Formula & Space group & Theory & E$_f$ [eV per atom] & measured \\
\hline
MgTiO$_3$ & C2/m & SevenNet-0 (machine-learned potential) & -2.9 & MgTiO3 (R-3): formation enthalpy -1573.6 kJ/mol \\